Computed values

monoclinic P4Se3S3 [P21] was studied in rev-vdW-DF2 (remark: doubtful: it relaxed to a cell whose proportions differ from the given one's by over 8%), where its formation energy equals -0.14 eV per atom.
monoclinic Au5Zn2 [C2/c] was studied in PET-OMAD-S (machine-learned potential), where its formation energy equals -0.16 eV per atom.
tetragonal SrMg2PtGa [I4mm] was studied in DFT-r2SCAN, where its formation energy equals -0.61 eV per atom.
orthorhombic La3Pt3InGa2 [Amm2] was studied in MACE-MPA-0 (machine-learned potential), where its formation energy equals -1.03 eV per atom.
monoclinic SrPb2O2Cl2 [C2/m] was studied in r²SCAN+rVV10, where its formation energy equals -1.96 eV per atom.
Within DFT-PBEsol, In2Ga2AlN5 [Cm] is found to have a formation energy of -0.48 eV per atom.
Within DFT-PBEsol, Ti4C3O [Pm-3m] is found to have a formation energy of -1.41 eV per atom.
orthorhombic Ni8InSn2 [Immm] was studied in OFR2 (remark: doubtful: it includes the strain energy of another functional's geometry), where its formation energy equals -0.09 eV per atom.